Calculated properties

r2SCAN, against HSE06's band edges gives an interstitial H atom (Hᵢ) in thortveitite-type indium pyrosilicate an E_C − E_D of 0.34 eV, a min(E_T − E_V, E_C − E_T) for the deepest defect level of 0.34 eV and a formation energy of H_i⁺ at the VBM relative to H₂ gas of -2.17 eV. r2SCAN gives the zinc nickel tin oxide Zn₂Ni₃SnO₈ [C2/m, no. 12] an atomic volume of 10.6 Å^3/atom. r2SCAN predicts that CaAsI [P2₁/m, no. 11] has a G of 15 GPa and a Young's modulus of 35 GPa. r2SCAN gives Nb₂Ni₃Ga intermetallic [P6₃/mmc, no. 194] a ρ of 8.95 g cm⁻³, an E_compound − E_competing phases of 22 meV per atom, an E_coh of 5.26 eV/atom and a DOS at the Fermi level of 0.90 per eV per atom. r2SCAN+rVV10 predicts that In3Se2 [R-3m] has a ρ of 6.33 g cm⁻³, an E_compound − E_competing phases of 40 meV per atom, an E_coh of 3.15 eV/atom and a DOS at the Fermi level of 0.24 per eV per atom. r2SCAN predicts that BeCu₂GeS₄ [I4̄2m, no. 121] has a ρ of 4.07 g cm⁻³, an E_compound − E_competing phases of 26 meV per atom and an E_coh of 3.99 eV/atom. RPBE gives the (301) surface of FePd8 [I4/mmm] (remark: on (301), next to Pd) a RPBE energy barrier for dissociative chemisorption of CH₄(g) of 1.169 eV, a RPBE energy of the CH₄ dissociation transition state relative to the gas-phase molecule and clean surface of 1.17 eV and a RPBE energy of CH₄ fragments coadsorbed on neighboring sites of 0.54 eV. r2SCAN predicts that Gd₃ONSe₂ [C2/m, no. 12] has a computed bandgap of 2.23 eV.